Ca2Ag3Zn in Fmmm by DFT (r2SCAN) → product of resistivity and electron mean free path along the least favourable axis 16.7 ×10⁻¹⁶ Ω m²